monoclinic CaZn₃O₄ (calcium zinc oxide) (Pm) by PBE → mean distance between the calcium site and the 4 closest atoms 2.206 angstrom